Relaxed structures from a DFT study of one impact of a neutral 35 eV Ar atom on Si(100)-(2×1), with one Br on each dimer atom; incident along the normal, aimed at a point 0.1 Å from the highest atom, on a line that passes 0.10 Å from Br 2.1 Å above the top and 0.70 Å from Si at the top

They can include metastable forms, forms that only their symmetry keeps from distorting, and reference structures, such as a clean host or a free molecule. Many lattices were held, and may come from another functional. Learned potentials proposed many of the starting structures, and made any amorphous part.

A slab after an impact (16 Br, 32 H and 144 Si atoms), relaxed in r2SCAN with the first 64 atoms held:
192
Lattice="10.8715 10.8715 0 -10.8715 10.8715 0 0 0 27.7" pbc="T T F"
H 0.806 0.806 2.004
H 1.912 1.912 2.004
H -1.914 3.522 2
H 3.524 3.524 2.004
H -0.804 4.632 2
H 4.63 4.63 2.004
H -4.63 6.241 2.004
H 0.804 6.24 2
H 6.242 6.242 2.004
H -3.524 7.348 2.004
H 1.914 7.349 2
H 7.348 7.348 2.004
H -7.35 8.958 2
H -1.912 8.959 2.004
H 3.522 8.958 2
H 8.959 8.959 2.004
H -6.24 10.067 2
H -0.806 10.066 2.004
H 4.632 10.067 2
H 10.066 10.066 2.004
H -4.632 11.676 2
H 0.806 11.677 2.004
H 6.24 11.676 2
H -3.522 12.785 2
H 1.912 12.784 2.004
H 7.349 12.785 2
H -1.914 14.394 2
H 3.524 14.395 2.004
H -0.804 15.503 2
H 4.63 15.502 2.004
H 0.804 17.111 2
H 1.914 18.221 2
Si 0 0 2.927
Si -2.718 2.718 2.927
Si 2.718 2.718 2.927
Si -5.436 5.436 2.927
Si 0 5.436 2.927
Si 5.436 5.436 2.927
Si -8.154 8.154 2.927
Si -2.718 8.154 2.927
Si 2.718 8.154 2.927
Si 8.154 8.154 2.927
Si -5.436 10.872 2.927
Si 0 10.872 2.927
Si 5.436 10.872 2.927
Si -2.718 13.589 2.927
Si 2.718 13.589 2.927
Si 0 16.307 2.927
Si -1.359 1.359 4.286
Si -4.077 4.077 4.286
Si 1.359 4.077 4.286
Si -6.795 6.795 4.286
Si -1.359 6.795 4.286
Si 4.077 6.795 4.286
Si -9.513 9.513 4.286
Si -4.077 9.513 4.286
Si 1.359 9.513 4.286
Si 6.795 9.513 4.286
Si -6.795 12.231 4.286
Si -1.359 12.231 4.286
Si 4.077 12.231 4.286
Si -4.077 14.948 4.286
Si 1.359 14.948 4.286
Si -1.359 17.666 4.286
Si -2.721 5.435 5.625
Si 2.717 5.434 5.646
Si 0.003 8.148 5.623
Si 5.43 8.161 5.646
Si -8.157 10.863 5.618
Si 2.715 10.877 5.618
Si -5.411 13.574 5.599
Si -0.001 13.59 5.646
Si 5.436 13.592 5.631
Si -2.711 16.307 5.615
Si -0.012 19.048 5.636
Si -0.007 2.721 5.65
Si -5.438 8.147 5.65
Si -2.71 10.855 5.651
Si 8.144 10.886 5.659
Si 2.715 16.306 5.651
Si -6.737 14.933 6.935
Si -1.385 4.091 6.999
Si -4.08 6.758 6.996
Si 1.334 6.801 6.996
Si -6.821 9.513 6.986
Si -1.355 9.462 7
Si 4.053 9.537 6.986
Si 9.524 9.543 7.019
Si -9.505 12.206 6.974
Si -4.09 12.225 6.98
Si 1.364 12.21 6.984
Si 6.781 12.264 7.018
Si 4.081 14.923 7.001
Si -1.381 14.957 6.985
Si -4.041 17.673 6.963
Si 1.327 17.677 6.98
Si -8.051 13.521 8.244
Si 2.682 8.185 8.334
Si 0.013 10.834 8.325
Si -5.45 10.863 8.331
Si -2.749 13.6 8.331
Si -5.377 16.288 8.285
Si -0.047 16.337 8.339
Si -2.7 19.024 8.346
Si 2.664 19.046 8.334
Si -0.005 0.053 8.402
Si -2.76 2.787 8.395
Si -0.025 5.439 8.358
Si -2.697 8.068 8.362
Si 5.394 10.911 8.35
Si 2.724 13.555 8.351
Si 5.442 16.271 8.368
Si 1.497 4.061 9.474
Si 4.153 6.835 9.538
Si -4.075 9.476 9.612
Si 6.812 9.566 9.619
Si -1.366 12.213 9.6
Si 1.336 14.951 9.608
Si 4.048 17.665 9.615
Si -1.34 1.506 9.731
Si -6.789 12.196 9.746
Si -4.085 14.951 9.742
Si -1.397 6.72 9.838
Si 1.321 9.503 9.77
Si 4.046 12.217 9.8
Si -1.388 17.666 9.776
Si 1.314 20.376 9.758
Si 6.759 14.959 9.855
Si 2.817 5.44 10.796
Si -5.461 8.146 10.935
Si 5.448 8.176 10.916
Si -2.717 10.847 10.92
Si -0.02 13.584 10.919
Si 2.684 16.314 10.936
Si 0.237 2.822 10.953
Si 8.144 10.935 10.964
Si -0.056 8.143 11.145
Si -8.16 10.817 11.117
Si -5.443 13.584 11.112
Si 2.677 10.841 11.174
Si 5.387 13.574 11.211
Si -2.745 16.297 11.159
Si -0.043 19.029 11.167
Si -2.811 5.447 11.326
Si 1.332 6.576 12.202
Si -4.018 12.182 12.344
Si 1.322 1.323 12.391
Si 3.987 4.103 12.355
Si 6.688 6.837 12.399
Si 4.024 9.328 12.399
Si -6.771 9.43 12.368
Si 9.389 9.569 12.415
Si 1.267 12.291 12.402
Si -1.321 14.871 12.402
Si 3.967 15.025 12.428
Si 1.377 17.605 12.413
Si -4.219 6.927 12.508
Si -1.471 9.557 12.454
Si 6.756 12.099 12.469
Si 0.394 4.474 12.704
Si -1.806 4.336 13.22
Si 2.161 3.167 13.538
Si -5.048 10.473 13.54
Si 4.888 5.882 13.58
Si 3.066 7.46 13.554
Si 7.593 8.63 13.618
Si 5.806 10.254 13.623
Si -0.52 11.366 13.606
Si 10.34 11.367 13.589
Si -2.236 13.067 13.602
Si 2.173 14.088 13.618
Si 0.467 15.797 13.611
Si 3.164 18.538 13.615
Si -3.343 8.787 13.695
Si 4.849 16.826 13.658
Si 8.515 12.965 13.779
Br -2.118 5.609 15.027
Br -5.819 11.236 15.487
Br 2.413 7.862 15.641
Br -10.728 10.87 15.649
Br -8.185 8.191 15.72
Br 8.164 8.186 15.721
Br 5.166 10.654 15.715
Br 0.049 10.871 15.697
Br -2.748 13.542 15.712
Br 2.684 13.57 15.718
Br -5.405 16.291 15.677
Br -0.05 16.309 15.712
Br 2.367 3.2 15.75
Br 5.236 16.305 15.784
Br -3.042 8.701 15.908
Br 7.991 13.017 15.944
